Calculated properties

chalcopyrite CuBSe₂ (I4̄2d), +1% biaxial strain in the (100) plane, other dimensions held by HSE → computed minimum direct band gap 2.490 eV, median optical transition energy E_med 6.245 eV, strain energy E_s 2.603 meV atom⁻¹, avg. in-plane stress (+ = tension) 2.103 GPa
Mn₂Ni₉Sb (P4/mmm) by SevenNet-0 (machine-learned potential) → ΔH_f -0.10 eV/atom
C₂CdN₂ (P4₂/mnm) by HSE06+BSE → exciton binding energy (lowest direct state) 1.153 eV, real part of the complex refractive index at 589 nm with excitonic effects 1.721
NbSn₂S₅Se (P3m1) by r2SCAN+rVV10 → DOS near E_F (about ±0.2 eV) 0.262 states/eV per atom